Calculated properties

* Ta substituting for Rh at the Σ3 (112)[1-10] symmetric tilt grain boundary in CsCl-type RhAl, one solute atom per 0.87 nm²: RPBE (remark: not checked against measurements) segregation energy at the most stable site, relative to a substitutional site in bulk RhAl (negative = favorable segregation) -1.13 eV